| crystal | symmetry | system | method | result |
|---|---|---|---|---|
| PdIn2 | I4/mcm | - | r2SCAN meta-GGA | bulk modulus 87 GPa |
| F6Hg2Mg | P-31m, no. 162 | - | DFT (PBEsol) | bulk modulus 81 GPa |
| As2C2NbV5 | Amm2, no. 38 | - | PET-OMat-S (machine-learned potential) | lowest optical phonon at the zone centre (negative if imaginary) 82.79 cm⁻¹ |
| CdCs4H2Sb2Zn | Pm, no. 6 | +0.5% uniaxial strain along [001] | HSE06 hybrid DFT | volume 38 Å³ per atom |